First-principles data

Within optPBE-vdW, BiZnCu (Cmcm) is found to have a computed energy band gap of 0.00 eV.